DFT results

At the LDA level, LiGaCl4 in No. 12 (+3% [010] uniaxial strain) shows a calculated minimum direct band gap of 2.976 eV.
According to PET-MAD-S 1.6 (machine-learned potential), an atomically thin sheet of InSbTe3 (strained +1.5% along both in-plane axes) has a strain energy of 3.532 meV per atom and an average in-plane stress σ2D (+ tensile, − compressive) of 1.159 N/m.
At the LAK level, Fe3AlH in No. 221 shows a N(E) within ~0.2 eV of EF of 0.294 states/eV per atom, an electron spin polarization in an energy window around EF of -8.48 % and a maximum spin magnetic moment on a single atom of 2.797 μ_B.
At the PET-OMAD-S (machine-learned potential) level, Zn4Te3Se in No. 215 shows a lowest zone-center optical phonon frequency (negative if imaginary) of 53.37 cm^-1.
According to PET-OMat-S+D3(BJ) (machine-learned potential), InGa3Al2As6 in No. 5 (under +5.4% shear between [001] and [010]) has a strain energy of 10.33 meV per atom and a τ of 2.584 GPa.
According to PBEsol, PbCd2Te3 in No. 44 has an electron effective mass of 0.25 m_e.
According to PBE+U, CsMnP3O9 in No. 188 has an atomic volume of 16 A^3/atom.
At the PBEsol level, PbGe11 in No. 156 shows a crystal density of 5.767 g/cm³, a mean nearest-neighbour (NN) spacing of 2.485 angstrom, a lattice parameter a of 4.060 angstrom, a unit-cell edge length c of 20.30 angstrom and an average Pb-site bond length (4 nearest neighbors) of 2.658 angstrom.
As measured, unstrained TiO2 (tetragonal) has a density of 4.23 g/cm³ (298 K). According to PBE, TiO2 in Pnma (-1.5% biaxial strain in the (001) plane) has a lattice parameter a of 5.888 angstrom, a unit-cell parameter b of 3.715 angstrom, a unit-cell edge length c of 9.226 angstrom, a crystal density of 2.629 g/cm³, a mean nearest-neighbour (NN) spacing of 1.831 angstrom and a minimum distance from Ti to its nearest neighbors of 1.774 angstrom.
According to PBE, C54 TiGe2 in Fddd has a N(E) within ~0.2 eV of EF of 0.357 states/eV per atom.
According to PBE, Ge3C in No. 186 has an atomic volume of 18 A^3/atom.
At the Stillinger-Weber (force field) level, Cd2STe in No. 8 (under biaxial strain of +3% in the (010) plane, other dimensions fixed) shows a strain energy of 18.88 meV per atom and a mean in-plane stress σ∥ (positive = tensile) of 3.293 GPa.